{"formula": "W4ZrHf(311) surface", "sg": "F-43m", "xc": "r2SCAN", "remark": "on the second side of (311), next to W and Zr", "dissociative chemisorption energy of H2 with fragments on neighbouring sites at the r²SCAN level [eV]": -1.78}
{"formula": "InCu2Se3(110) surface", "sg": "Cc", "xc": "r2SCAN", "remark": "on the Se side of (110), next to Se", "dissociative chemisorption energy of H2 with fragments on neighbouring sites at the r²SCAN level [eV]": -0.27}
{"formula": "La3PBr3(100) surface", "sg": "I4132", "xc": "r2SCAN", "remark": "on (100), next to La", "dissociative chemisorption energy of H2 with fragments on neighbouring sites at the r²SCAN level [eV]": -0.61}
{"formula": "VSmO4(001) surface", "sg": "I41/a", "xc": "r2SCAN", "remark": "on (001), next to O, Sm and V", "dissociative chemisorption energy of H2 with fragments on neighbouring sites at the r²SCAN level [eV]": 0.76}
{"formula": "NiTh2P2(10-14) surface", "sg": "P63/mmc", "xc": "r2SCAN", "remark": "on (10−14), next to Ni and Th", "dissociative chemisorption energy of H2 with fragments on neighbouring sites at the r²SCAN level [eV]": -1.49}
{"formula": "AlAg5Mg2(201) surface", "sg": "Pbam", "xc": "r2SCAN", "remark": "on (201), next to Ag and Mg", "dissociative chemisorption energy of H2 with fragments on neighbouring sites at the r²SCAN level [eV]": -0.04}
{"formula": "Ni7Ca3B2(0001) surface", "sg": "R-3m", "xc": "r2SCAN", "remark": "on (0001), next to Ca and Ni", "dissociative chemisorption energy of H2 with fragments on neighbouring sites at the r²SCAN level [eV]": -1.72}
{"formula": "Sc4N(24-1) surface", "sg": "C2/c", "xc": "r2SCAN", "remark": "on (24−1), next to Sc", "dissociative chemisorption energy of H2 with fragments on neighbouring sites at the r²SCAN level [eV]": -1.75}
{"formula": "Co5Ba5O14(10-10) surface", "sg": "P-3m1", "xc": "r2SCAN", "remark": "on (10−10), next to Ba and O", "dissociative chemisorption energy of H2 with fragments on neighbouring sites at the r²SCAN level [eV]": 0.24}
{"formula": "Mg3Sc6O(10-11) surface", "sg": "R-3m", "xc": "r2SCAN", "remark": "on (10−11), nearest to Sc", "dissociative chemisorption energy of H2 with fragments on neighbouring sites at the r²SCAN level [eV]": -1.79}
{"formula": "Nb5Sr2O9(001) surface", "sg": "P4/mmm", "xc": "r2SCAN", "remark": "on the Sr side of (001), next to Nb", "dissociative chemisorption energy of H2 with fragments on neighbouring sites at the r²SCAN level [eV]": -2.07}
{"formula": "Bi2Pb2Ba(0001) surface", "sg": "R-3m", "xc": "r2SCAN", "remark": "on (0001), next to Ba, Bi and Pb", "dissociative chemisorption energy of H2 with fragments on neighbouring sites at the r²SCAN level [eV]": 1.55}
{"formula": "Sc4O(102) surface", "sg": "P2/m", "xc": "r2SCAN", "remark": "on (102), next to Sc", "dissociative chemisorption energy of H2 with fragments on neighbouring sites at the r²SCAN level [eV]": -1.99}
{"formula": "Co2Zr3Sc(111) surface", "sg": "Fd-3m", "xc": "r2SCAN", "remark": "on the Zr3Co side of (111), nearest to Co and Zr", "dissociative chemisorption energy of H2 with fragments on neighbouring sites at the r²SCAN level [eV]": -1.76}
{"formula": "HoCo2Ge2", "sg": "I4/mmm", "case": "(001) surface", "xc": "r2SCAN", "remark": "on the Ho side of (001), next to Ho", "dissociative chemisorption energy of H2 with fragments on neighbouring sites at the r²SCAN level [eV]": -0.42}
{"formula": "NiU2C3(001) surface", "sg": "Pnma", "xc": "r2SCAN", "remark": "on (001), next to Ni and U", "dissociative chemisorption energy of H2 with fragments on neighbouring sites at the r²SCAN level [eV]": -1.68}
{"formula": "Y4SeS2", "sg": "R-3m", "case": "(10-17) surface", "xc": "r2SCAN", "remark": "on (10−17), next to Y", "dissociative chemisorption energy of H2 with fragments on neighbouring sites at the r²SCAN level [eV]": -2.34}
{"formula": "Ni7Sc3Si4(112) surface", "sg": "C2/m", "xc": "r2SCAN", "remark": "on (112), next to Ni, Sc and Si", "dissociative chemisorption energy of H2 with fragments on neighbouring sites at the r²SCAN level [eV]": -0.47}
{"formula": "Mo2Ce2C3(31-1) surface", "sg": "C2/m", "xc": "r2SCAN", "remark": "on (31−1), next to Ce and Mo", "dissociative chemisorption energy of H2 with fragments on neighbouring sites at the r²SCAN level [eV]": -1.74}
{"formula": "Ir3Y2Ge5(101) surface", "sg": "Ibam", "xc": "r2SCAN", "remark": "on (101), next to Ir", "dissociative chemisorption energy of H2 with fragments on neighbouring sites at the r²SCAN level [eV]": -0.59}
{"formula": "DyNd(0001) surface", "sg": "R3m", "xc": "r2SCAN", "remark": "on the first side of (0001), next to Nd", "dissociative chemisorption energy of H2 with fragments on neighbouring sites at the r²SCAN level [eV]": -1.65}
{"formula": "AlCr2TiC2(10-10) surface", "sg": "P63/mmc", "xc": "r2SCAN", "remark": "on (10−10), next to Al and Cr", "dissociative chemisorption energy of H2 with fragments on neighbouring sites at the r²SCAN level [eV]": -0.80}
{"formula": "Zr2Y2N3(10-17) surface", "sg": "R-3m", "xc": "r2SCAN", "remark": "on (10−17), next to Zr", "dissociative chemisorption energy of H2 with fragments on neighbouring sites at the r²SCAN level [eV]": -2.74}
{"formula": "CdHg5Sm3(10-10) surface", "sg": "P63/mcm", "xc": "r2SCAN", "remark": "on the SmHgCd side of (10−10), next to Hg and Sm", "dissociative chemisorption energy of H2 with fragments on neighbouring sites at the r²SCAN level [eV]": -0.55}